| crystal | space group | system | theory | remark | energy of formation [eV/atom] |
|---|---|---|---|---|---|
| Co2Ni3Pt5Cu6 | P1 | P1 order with 59% unlike pairs | BEEF-vdW | doubtful: it includes the strain energy of another functional's geometry | 0.0 |
| Au2CuSbS4 | I-42m, No. 121 | - | LAK | doubtful: it includes the strain energy of another functional's geometry | -0.1 |
| Pd6InSb | P4/mmm, No. 123 | - | GGA-PBEsol | - | -0.5 |
| C4F6 | R-3m, No. 166 | - | PET-MAD-S 1.6+D3(BJ) (machine-learned potential) | - | -1.2 |
| Ba2Au3Sn4As | P-4m2 | - | HSE | - | -0.6 |
| wurtzite-stannite Cu2HgSiSe4 | - | - | GGA-PBEsol | - | -0.3 |
| YAgO3 | R-3c | - | r²SCAN | - | -1.8 |
| ordered LaAs0.8Sb0.2 | I4/mmm, No. 139 | - | LAK | doubtful: it includes the strain energy of another functional's geometry | -1.7 |
| InGa2 | I4/mmm, No. 139 | - | SevenNet-l3i5 (machine-learned potential) | doubtful: it relaxed to a cell whose proportions differ from the given one's by over 8% | 0.0 |
| Nb4N3 | Cmmm, No. 65 | - | GGA-PBEsol | - | -1.2 |
| MnPd4 | P-1, No. 2 | - | DFT-LDA | doubtful: it includes the strain energy of another functional's geometry | -0.1 |
| MgCoO2 | P4/mmm, No. 123 | - | TM | not the ground state; doubtful: it includes the strain energy of another functional's geometry | -1.8 |
| Cu2SiSe3 | Cm, No. 8 | Cm site ordering, fraction of unlike pairs = 50% | GGA-PBEsol | doubtful: it relaxed to a cell whose proportions differ from the given one's by over 8% | -0.2 |
| KBaHgSb | P-43m, No. 215 | - | PET-OMat-S+D3(BJ) (machine-learned potential) | - | -0.7 |
| In5P2N2Sb | C2, No. 5 | - | GGA-PBEsol | - | 0.0 |
| CuNbO3 | C2/m, No. 12 | - | r²SCAN | - | -2.2 |
| MgCdHg2Te4 | I-42m, No. 121 | - | GGA-PBEsol | - | -0.4 |
| Ti3Ru2NiGa2Al | Amm2, No. 38 | - | r²SCAN | - | -0.6 |
| Rh4AuMg3 | P4/mmm, No. 123 | - | GGA-PBEsol | - | -0.2 |
| C8H4N2O2 | P2_1/c, No. 14 | - | rVV10 | - | -0.2 |
| HfTiAl | P6_3/mmc, No. 194 | - | GGA-PBEsol | - | -0.2 |
| FeCo2Ni9 | P4/mmm | - | DFT-LDA | - | 0.0 |
| YSc4AlN6 | P2/m, No. 10 | - | PET-MAD-S 1.6 (machine-learned potential) | - | -1.9 |
| Sn2Cd3Se4Te | Imm2 | - | MACE-MPA-0 (machine-learned potential) | - | -0.4 |
| TiCu2 | Cmmm, No. 65 | - | GGA-PBEsol | - | 0.0 |
| NbSBr2 | C2, No. 5 | - | r2SCAN+rVV10 | doubtful: it includes the strain energy of another functional's geometry | -1.2 |
| Mg2InVO6 | R3 | - | WC | - | -2.4 |
| Sn4WSe10 | R3m, No. 160 | - | r2SCAN+rVV10 | - | -0.2 |
| Ag2CdGeTe4 | I-42m, No. 121 | - | PET-OMAD-S (machine-learned potential) | - | -0.1 |
| BaAgCuPb2 | P4/nmm, No. 129 | - | r2SCAN+rVV10+SOC | - | -0.3 |
| BaCa2CuSi2O8 | P-3m1, No. 164 | - | SevenNet-0 (machine-learned potential) | - | -2.6 |
| Sc2CF2 | R-3m, No. 166 | - | DFT-LDA | doubtful: it includes the strain energy of another functional's geometry | -2.7 |